DFT results

Q: What does r2SCAN+rVV10 give for ordered Ga$_{0.2}$Al$_{0.8}$P [Cmc2$_{1}$, no. 36]?
A: The magnetization M is 0.00 Bohr magnetons per atom.

Task: estimate the r2SCANh result for Ga$_{15}$CuAs$_{15}$At [Cm, no. 8].
Answer: volume 23.2 Å³/atom

Q: What does DFT-r2SCAN give for the (21$\bar{3}$4) surface plane of InLa$_{3}$O$_{6}$ [R$\bar{3}$, no. 148]?
A: The valence band maximum below the vacuum level is 4.32 eV.

Task: estimate the DFT-r2SCAN result for Hf$_{4}$Ba$_{6}$O$_{13}$ [P4/mmm, no. 123].
Answer: ΔE$_{f}$ -3.37 eV/atom